First-principles data

According to DFT-PBE, platinum ditelluride (PtTe₂) in P3̄m1 has a density of states within about 0.4 eV of the Fermi level of 0.386 states/eV per atom.

At the DFT-r2SCAN level, a neutral copper interstitial in Cu₂HfP₂ in P3̄m1 (30-atom cell) shows a density of states within about 0.4 eV of the Fermi level of 0.164 states/eV per atom.

According to DFT (LDA), neutral carbon on the germanium site (site 1 of 2) in Si₂CGe in R3m (32-atom cell) has a density of states within about 0.4 eV of the Fermi level of 0.200 states/eV per atom.

At the DFT-r2SCAN level, neutral oxygen in an interstitial position in Ta₄C₃ in R3m (28-atom cell) shows a density of states within about 0.4 eV of the Fermi level of 0.318 states/eV per atom.

At the DFT-PBEsol level, a neutral missing iridium atom (next to 10 Ir and 2 Ru) in RuIr₆ in C2/m (28-atom cell) shows a density of states within about 0.4 eV of the Fermi level of 0.953 states/eV per atom.

According to SCAN, SrNbO₃ in P4/mbm has a density of states within about 0.4 eV of the Fermi level of 0.240 states/eV per atom.

According to DFT-r2SCAN, a neutral Si vacancy (site 1 of 5) in W4GeSi7 in Amm2 (24-atom cell) has a density of states within about 0.4 eV of the Fermi level of 0.319 states/eV per atom.

According to DFT (LDA), Al substituting for Sn (4-fold site) in Sn2Si4C5Ge in Pm (1 in 4) has a density of states within about 0.4 eV of the Fermi level of 0.080 states/eV per atom.

At the DFT-PBEsol level, neutral rhodium on the titanium site in L12 TiRh₃ (32-atom cell) shows a density of states within about 0.4 eV of the Fermi level of 0.876 states/eV per atom.

At the DFT-PBEsol level, neutral carbon on the mercury site in Ti₂HgC₂ in P4mm (40-atom cell) shows a density of states within about 0.4 eV of the Fermi level of 0.347 states/eV per atom.

According to r2SCAN+D3(BJ)-ATM, Zr substituting for V (next to 6 Si, 4 Ta and 2 V) in V2TaMoSi4 in Pmm2 (25% Zr) has a density of states within about 0.4 eV of the Fermi level of 0.526 states/eV per atom.

At the SCAN level, a neutral missing titanium atom in TiMoNi₄ in F4̄3m (24-atom cell) shows a density of states within about 0.4 eV of the Fermi level of 1.058 states/eV per atom, a spin polarisation near the Fermi level of 5.01 %, a net spin moment of the cell of 9.839 μB and a largest spin moment on one atom of 0.809 μB.

According to r2SCAN+rVV10, Ti₃Al₈ in C2/m has a density of states within about 0.4 eV of the Fermi level of 0.488 states/eV per atom.

According to revTPSS, substitutional lanthanum on the barium site in BaAlSi in P6̄m2 (1 in 8) has a density of states within about 0.4 eV of the Fermi level of 0.496 states/eV per atom.

At the r2SCAN+rVV10 level, substitutional antimony on the selenium site (next to 2 Nb and 1 W) in NbW₂MoSe₈ in Pmm2 (12.5% Sb) (remark: doubtful: the average over energy may be far from the value at the Fermi level itself, and can even change the other way) shows a density of states within about 0.4 eV of the Fermi level of 0.243 states/eV per atom.

At the DFT (LDA) level, MoCr₃B₄ in Amm2 shows a density of states within about 0.4 eV of the Fermi level of 0.632 states/eV per atom.

According to DFT-r2SCAN, Hf₃Zr₅C₂N₆ in Pm has a density of states within about 0.4 eV of the Fermi level of 0.269 states/eV per atom and an energy of mixing from Hf4CN3 and Zr4CN3 in the R-3m structure of 5.437 meV/atom.

According to DFT-PBEsol, WC-type niobium nitride has a density of states within about 0.4 eV of the Fermi level of 0.130 states/eV per atom.

At the DFT-PBE level, substitutional magnesium on the hafnium site in AlB2-type hafnium diboride in P6/mmm (25% Mg) shows a density of states within about 0.4 eV of the Fermi level of 0.151 states/eV per atom.

According to DFT-PBEsol, zinc at a substitutional site in α-cobalt in P6₃/mmc (2.78% Zn) has a density of states within about 0.4 eV of the Fermi level of 0.962 states/eV per atom, a spin polarisation near the Fermi level of -49.22 %, a net spin moment of the cell of 55 μB and a largest spin moment on one atom of 1.666 μB.

According to DFT-r2SCAN, Bi substituting for Sn in ZrSnSe4 in P2/m (1 in 4) (remark: doubtful) has a density of states within about 0.4 eV of the Fermi level of 0.213 states/eV per atom.

According to DFT-PBEsol, substitutional indium on the tin site (next to 4 Ge) in Sn₂GeSi in P3m1 (1 in 16) has a density of states within about 0.4 eV of the Fermi level of 0.155 states/eV per atom.

According to DFT (LDA), substitutional mercury on the aluminum site (site 1 of 4) in NaZrAl₄ in Pm (1 in 16) has a density of states within about 0.4 eV of the Fermi level of 0.470 states/eV per atom.

According to DFT-PBEsol, CoNiSi4 in P4/mmm has a density of states within about 0.4 eV of the Fermi level of 0.185 states/eV per atom.

According to PBE+D3(BJ), NbWSe₄ in P6̄m2 (under -2.4% of biaxial strain in the (0001) plane) has a density of states within about 0.4 eV of the Fermi level of 0.424 states/eV per atom.

According to DFT-PBEsol, a neutral missing hafnium atom in Hf₂Zr₂TiN₅ in C2/m (30-atom cell) has a density of states within about 0.4 eV of the Fermi level of 0.274 states/eV per atom.

At the DFT-PBEsol level, the (11-20) surface of NiAs-type NiBi in P63/mmc (6.2 Å film) shows a density of states within about 0.4 eV of the Fermi level of 0.787 states/eV per atom.

According to DFT-PBE, Li3In2 in R-3m has a density of states within about 0.4 eV of the Fermi level of 0.219 states/eV per atom.

At the revPBE level, a freestanding sheet of Y₄C₄IBr₃ (remark: doubtful) shows a density of states within about 0.4 eV of the Fermi level of 0.235 states/eV per atom.

At the DFT (LDA) level, MnP-type nickel monosilicide in Pnma shows a density of states within about 0.4 eV of the Fermi level of 0.289 states/eV per atom.

At the DFT (LDA) level, a neutral B interstitial in CsCl-type MgRh in Pm-3m (32-atom cell) shows a density of states within about 0.4 eV of the Fermi level of 0.556 states/eV per atom.

According to RPBE, BiRuO₃ in R3c (remark: doubtful) has a density of states within about 0.4 eV of the Fermi level of 0.623 states/eV per atom.